- trigonal As1 Cd1 F6 Rb1 (#149): LDA volume 18.0 Å³/atom
- CsRbLi2Zn2O4 (C222), +2% uniaxial strain along [001], other dimensions held: HSE06 calculated smallest direct gap 4.019 eV
- V3TiC2Ge2 (P3m1): rev-vdW-DF2 (remark: doubtful: it includes the strain energy of another functional's geometry) formation energy -0.61 eV/atom
- rhombohedral Cd3 Mg1 S1 Se3 (#160), +2% (0001) biaxial strain: PET-OMat-S (machine-learned potential) volume 28.9 Å³/atom
- Ba2SrPbSe4 (P2/m): PET-MAD-S 1.6 (machine-learned potential) volume 33.2 Å³/atom
- rhombohedral Ni2 O6 Sb1 Sc1 (#146), ε_biax = -1.5% in the (11-20) plane, all other strains zero: PBEsol (remark: not the ground state) magnetic moment 0.40 μB/atom
- tetragonal Bi1 In2 Sb1 (#115): PBEsol shear modulus (Hill average) 17.03 GPa, Young's modulus (Hill average) 44.61 GPa, elastic constant C11 65.32 GPa, elastic constant C12 20.29 GPa, elastic constant C13 31.36 GPa, elastic constant C33 54.60 GPa
- rhombohedral tantalum vanadium molybdenum oxide (TaV₂MoO₆) (#146), external pressure of 2.5 GPa: PBEsol (remark: doubtful: it relaxed to a cell whose proportions differ from the given one's by over 8%) lowest optical phonon at the zone centre (negative if imaginary) 147.1 cm⁻¹
- tetragonal Cd1 Mg4 S1 Se4 (#119): HSEsol calculated smallest direct gap 2.890 eV
- triclinic Li4 S3 Te1 (#1): HSE06 calculated band gap 2.25 eV
- orthorhombic scandium titanium nitride (Sc₂TiN₂) (#71): PBEsol longitudinal speed of sound in a polycrystal 8.424 km/s, transverse speed of sound in a polycrystal 4.940 km/s, elastic Debye temperature 699.6 K
- cubic cesium potassium copper fluoride (Cs₂KCuF₆) (#225), -1.6% (111) biaxial strain: HSE06 lattice constant a 8.978 Å, density 4.432 g/cm³, mean distance to the nearest neighbour 2.219 Å, shortest distance from Cs to its first shell of neighbours 3.160 Å, longest distance from Cs to its first shell of neighbours 3.262 Å, strain normal to the (111) plane 1.529 % [experiment: unstrained Cs2KCuF6 (Fm-3m): a = 8.894 Å (diffraction)]